[DFT-HSE06] Ta5RhPt4 (space group P4/mmm), (101) surface, 11.1 Å film: density of states within about 0.2 eV of the Fermi level = 0.648 states/eV per atom
[DFT-PBEsol] NbWMo4 (010) (space group Cmm2), 8.9-Å-thick slab: density of states within about 0.2 eV of the Fermi level = 0.834 states/eV per atom
[r²SCAN+rVV10] Cu2ZnAl2 (space group Pmmn), (100) surface, 8.1 Å film: surface energy = 1.59 J/m²
[DFT-PBEsol] Pd9Sn2Bi (space group P4/mmm): density of states within about 0.4 eV of the Fermi level = 0.345 states/eV per atom, shear modulus (Hill average) = 61.13 GPa, Young's modulus (Hill average) = 163.7 GPa, elastic constant C11 = 233.9 GPa, elastic constant C12 = 134.6 GPa, elastic constant C13 = 138.4 GPa
[DFT-r2SCAN] Mg2Au4AgAl (11-20) (space group R-3m), 6.8-Å-thick slab: mean distance to the nearest neighbour = 2.676 Å, distance between the film's outermost nuclei = 4.798 Å, shortest distance between two atoms = 2.580 Å
[r²SCAN+SOC] AgSbS2 (space group Pnma), (100) surface, 6.2 Å film (remark: doubtful: it includes the strain energy of another functional's geometry): surface energy = 0.39 J/m²
[PET-OMat-S (machine-learned potential)] Ni8Zn3Hg3Ge2 (space group Amm2) (remark: doubtful: the cell and its end members may not have kept one structure): energy of mixing from Ni4Zn3Ge and Ni4Hg3Ge in the I4/mmm structure = 50.88 meV/atom
[DFT-PBEsol] AgGaTe2 (space group I-42d): bulk modulus = 50 GPa [measured: bulk modulus 35.7 GPa (chalcopyrite)]